Calculated properties

cuprite red copper oxide, magnesium-for-copper substitution, total spin moment of 0 μB in the +1 charge state and 1 μB in the 0 charge state by DD-r2SCAN (remark: it has rearranged away from the named sites) → transition level ε(1+/0) measured from the VBM 1.51 eV, transition level ε(1+/0) measured down from the CBM 0.64 eV
baddeleyite-type hafnium(IV) oxide, calcium–fluorine defect pair (Ca_Hf–F_i), total magnetic moment 1 μB for q = -2 and 0 μB for q = -3, metastable configuration at q = -2 by DD-r2SCAN (remark: one charge is never the lowest (negative U)) → transition level ε(2-/3-) measured from the VBM 2.32 eV, transition level ε(2-/3-) measured down from the CBM 4.26 eV
monoclinic zirconium(IV) oxide (space group P21/c, No. 14), niobium–vacancy defect pair (Nb_Zr–V_O), ground-state structure at each charge state q by hybrid DFT (HSE06) (remark: its two charges lie on unlike sites or axes; not checked against measurements) → transition level ε(1+/0) measured from the VBM 3.93 eV, pressure coefficient of the energy separation from the VBM up to the (+1/0) level 14 meV/GPa, rate of change with pressure of EC − ET for the (+1/0) level -17 meV/GPa
rutile SnO2 (space group P42/mnm), vanadium (V, which isn't a vacancy) on Sn's site, net spin 1 μB at charge 0 and 2 μB at charge -1 by DD-r2SCAN → transition level ε(0/1-) measured from the VBM 3.00 eV, transition level ε(0/1-) measured down from the CBM 0.99 eV
diamond cubic Si (space group Fd-3m), Au on Si's site next to interstitial vanadium (V, which isn't a vacancy), net spin 1 μB at charge +1 and 2 μB at charge 0 by DD-r2SCAN (remark: may be a broken-symmetry spin state) → transition level ε(1+/0) measured from the VBM 0.29 eV, transition level ε(1+/0) measured down from the CBM 0.86 eV
hexagonal La2O3 (space group P-3m1), Ti on La's site, net spin 0 μB at charge -1 and 1 μB at charge -2 by DD-r2SCAN (remark: the spin is unsure; a lower electronic state was found) → transition level ε(1-/2-) measured from the VBM 5.29 eV, transition level ε(1-/2-) measured down from the CBM 0.74 eV
magnesium aluminium oxide spinel (space group Fd-3m, No. 227), tantalum in an interstitial position by hybrid DFT (HSE06) (remark: a lower state may be missing; spin-orbit coupling matters here, and is left out; less sure for a partly filled d or f shell; the host's gap may be too narrow; this method missed its lab check) → transition level ε(4+/3+) measured from the VBM 3.59 eV, transition level ε(4+/3+) measured down from the CBM 3.59 eV, transition level ε(3+/2+) measured from the VBM 4.84 eV, transition level ε(3+/2+) measured down from the CBM 2.34 eV, transition level ε(2+/1+) measured from the VBM 5.66 eV, transition level ε(2+/1+) measured down from the CBM 1.52 eV
rutile GeO2 (space group P42/mnm), Cd on Ge's site, in its lowest form at each charge by DFT (r2SCAN) (remark: not checked against measurements) → transition level ε(0/1-) measured from the VBM 0.17 eV, pressure coefficient of the energy separation from the VBM up to the (0/-1) level 21 meV/GPa, rate of change with pressure of EC − ET for the (0/-1) level 30 meV/GPa